KAuSe2 in P4/mbm / r2SCAN / ΔHf: -0.71 eV atom⁻¹
HfZrMoN3 in P63mc, no. 186 / LDA / ΔHf: -1.57 eV atom⁻¹
VMn2 in I4/mmm, no. 139 / RPA@PBEsol (remark: doubtful: it includes the strain energy of another functional's geometry) / ΔHf: -0.11 eV atom⁻¹
SnMgSe2 in P63mc, no. 186 / r2SCAN+rVV10 / ΔHf: -0.84 eV atom⁻¹
ordered BeGeP0.5As1.5 in C2, no. 5 / PET-OMat-S (machine-learned potential) / ΔHf: -0.20 eV atom⁻¹
MgScIrCu in F-43m, no. 216 / revTPSS (remark: doubtful: it includes the strain energy of another functional's geometry) / ΔHf: -0.42 eV atom⁻¹
Y2SbTe in R3m / vdW-DF-cx / ΔHf: -1.29 eV atom⁻¹
HfNbMo3 in R3m, no. 160 / MACE-MPA-0 (machine-learned potential) / ΔHf: -0.09 eV atom⁻¹
ZnHfN2 in I-42d, no. 122 / LDA (remark: doubtful: it includes the strain energy of another functional's geometry) / ΔHf: -1.22 eV atom⁻¹
SrAgO2 in P4/mmm / HSE06 (remark: doubtful: it includes the strain energy of another functional's geometry) / ΔHf: -1.39 eV atom⁻¹
KBiIn2I5Cl in P1, no. 1 / r2SCAN / ΔHf: -0.95 eV atom⁻¹
ordered Hg0.5Zn0.5Se0.75Te0.25 in C2, no. 5 / HSE06 / ΔHf: -0.54 eV atom⁻¹